First-principles data

According to r²SCAN+rVV10, VB(010)/V3Sb(100) has a work of separation of 4.80 J/m², a shortest distance across of 2.23 Å and a contact potential of 0.0423 eV.
According to r²SCAN+rVV10 with HSE06 band edges, ScF3(110) grown on IrF3(10-14) has a valence offset (film less substrate) of -4.15 eV and a conduction offset (film less substrate) of 1.41 eV.
According to r²SCAN+rVV10, rhombohedral Al2O3(0001)/PtS(112), coincidence cell 2 has a work of separation of 1.16 J/m², a shortest distance across of 2.27 Å and an interface dipole of -0.161 eV.
According to DFT (r2SCAN), Ba3SrO4 (Pm-3m) has a net magnetic moment of 0.00 μB per atom.
According to r²SCAN+rVV10 with HSE06 band edges, SrF2(110) grown on BaMoO4(001) has a valence offset (film less substrate) of -1.64 eV and a conduction offset (film less substrate) of 1.91 eV.
According to DFT (r2SCAN), hexagonal NdMg3Pt2 (P6/mmm) (remark: the crystal is unstable) has an energy given off on taking up solid Mg of 0.80 eV per Mg atom.
According to DFT (r2SCAN), hexagonal ScAlO3 (P63/mmc) has a strain at the best match to GaN(0001) that keeps its symmetry of 1.2 %, a smallest cell that fits GaN(0001) within 2% of 9 Å², a strain at the best simple match to GaN(0001) that keeps its symmetry of 1.2 % and a strain at the best simple match to GaN(0001) of 1.2 %.
According to r²SCAN+rVV10, TiAl3(001)/CrB4(101) has a work of separation of 4.13 J/m², a shortest distance across of 2.24 Å and a contact potential of -1.05 eV.
At the r²SCAN+rVV10 level, Ag(110)/PbF2(110) shows a shortest distance across of 2.42 Å and an interface dipole of 0.871 eV.
At the DFT (r2SCAN) level, monoclinic BiGaHf2O8 (P2) shows a volume of 11.9 Å³ per atom.
At the r²SCAN+rVV10 with HSE06 band edges level, BaO(100) grown on CaS(100) shows a valence offset (film less substrate) of -1.04 eV and a conduction offset (film less substrate) of -1.21 eV.
At the r²SCAN+rVV10 with HSE06 band edges level, 1L SnS/Ga(010) (remark: the sheet didn't stay whole; this method failed a lab check: a barrier's change between two contacts, against spectra) shows an electron barrier of 0.883 eV and a hole barrier of 1.26 eV.
At the r²SCAN+rVV10 with HSE06 band edges level, Rb2O(100) grown on Rb2S3(010) shows a valence offset (film less substrate) of 0.439 eV and a conduction offset (film less substrate) of 0.790 eV.
According to r²SCAN+rVV10, Pm-3m HoRh(100) on F-43m AlSb(100), fit 2 (remark: this method failed a lab check: work of separation) has a work of separation of 3.08 J/m².
According to r²SCAN+rVV10 with HSE06 band edges, NaBr(100) grown on Ba2ZnO3(001) has a valence offset (film less substrate) of -0.671 eV and a conduction offset (film less substrate) of 0.198 eV.
At the r²SCAN+rVV10 with HSE06 band edges level, LaAsTe(101) grown on BaS(100) shows a valence offset (film less substrate) of 1.56 eV and a conduction offset (film less substrate) of -1.05 eV.
At the r²SCAN+rVV10 level, Fm-3m VH2(111) on Fm-3m BaTe(100) shows a shortest distance across of 2.77 Å and an interface dipole of 1.13 eV.
At the r²SCAN+rVV10 level, BiOBr(001)/CaTiO3(010) shows a work of separation of 0.414 J/m², a shortest distance across of 2.98 Å and an interface dipole of -0.770 eV.
According to r²SCAN+rVV10, Pnma Ca2Sn(001) on Fm-3m SrO(100) has a work of separation of 0.628 J/m², a shortest distance across of 2.36 Å and an interface dipole of 2.18 eV.
At the r²SCAN+rVV10 level, Ir(001)/spinel-structured MgGa2O4(001) shows a spacing of 2.15 Å.
At the r²SCAN+rVV10 with HSE06 band edges level, HfPdSn(110) grown on AlAs(110) shows a valence offset (film less substrate) of 0.791 eV and a conduction offset (film less substrate) of -0.608 eV.
According to HSE06 + SOC, the GaSb/AlAsSb (Sb fraction 0.0625) heterojunction on In0.55Ga0.45As(110) has an electron barrier from the first layer into the second of 0.0566 eV, a hole barrier from the first layer into the second of 1.24 eV, a theoretical first layer's gap of 0.397 eV and a theoretical second layer's gap of 1.70 eV.
At the HSE06 + SOC level, the MgSTe (Te fraction 0.75)/MgSeTe (Te fraction 0.375) heterojunction on GaSb(110) shows an electron barrier from the first layer into the second of -0.241 eV, a hole barrier from the first layer into the second of 0.302 eV, a theoretical first layer's gap of 2.78 eV and a theoretical second layer's gap of 2.84 eV.
According to r²SCAN+rVV10 with HSE06 band edges, MgBe2N2(10-11) grown on InGaZnO4(11-20) has a valence offset (film less substrate) of 1.77 eV and a conduction offset (film less substrate) of 4.21 eV.